Within mBJ, SnMgSiGeN4 [Cm] (+2% biaxial strain in (001), no Poisson relaxation) is found to have a mean electron mass of 0.74 m_e. Cd4HgSe5 [R3m] was studied in Stillinger-Weber (force field), where its volume equals 27.8 Å³/atom. A two-dimensional crystal of In2Ga2SeSTe2 was studied in PBEsol, where its calculated smallest direct gap equals 1.488 eV. Within PBE, ZrCuAl2 [P4/nmm] is found to have a bulk modulus of 102 GPa. η-Cu2In [P63/mmc] (at 7.5 GPa) was studied in r²SCAN, where its volume equals 14.1 Å³/atom. zirconium trichloride (ZrCl3) [P6_3/mcm] (-3.6% biaxial strain in (10-10), no Poisson relaxation) was studied in LDA (remark: doubtful: the average over energy may be far from the value at the Fermi level itself, and can even change the other way), where its density of states within about 0.2 eV of the Fermi level equals 0.329 states/eV per atom. Within PET-OMat-S (machine-learned potential), Mn3NCl3 [Pm-3m] (remark: without LO-TO splitting) is found to have a top optical phonon of 264 cm-1. Within PBE, ZnTiIr2 [Fm-3m] (-2.4% biaxial strain parallel to (111)) (remark: without LO-TO splitting) is found to have a top optical phonon of 262 cm-1.